First-principles data

AgAu₅, (110)-oriented film, about 8 Å thick ({210} on the underlying cubic axes), with Ni for the outermost Au by r²SCAN -> maximum site-projected spin moment 0.933 Bohr magnetons
ordered Ba₀.₅Sr₀.₅Zr₀.₅Ti₀.₅O₃ in No. 47 by rigid-ion Morse (force field) -> V/N 13.5 A^3/atom
2H-WSe₂, neutral interstitial Se, under +0.5% of biaxial strain in the (0001) plane, 24-atom cell, W-rich by rev-vdW-DF2 -> E_f 4.81 eV
Ta2WReS8 in Pmm2, neutral Ta vacancy (site 2 of 2), 24-atom cell, from the pure elements by PBE+D3(BJ) -> E_f 7.33 eV